Computed values

Q: What does optB88-vdW give for trigonal Pb7SiC8 (P3m1)?
A: The V/N is 18 Å³/atom.

Q: What does DFT (PBEsol) give for 4H-zinc sulphide?
A: The unit-cell parameter a is 3.783 Å, the unit-cell parameter c is 12.38 Å, the ρ is 4.217 g cm⁻³, the mean nearest-neighbour (NN) spacing is 2.318 Å, the shortest center-to-vertex distance in the Zn coordination polyhedron is 2.317 Å and the distance from zinc to the furthest atom in its first coordination sphere is 2.322 Å.
Measurements on ZnS (P63mc) find a = 3.814, c = 12.46 Å (4H). Measurements on ZnS (phase not stated) find a density of 4.1 g/cm³.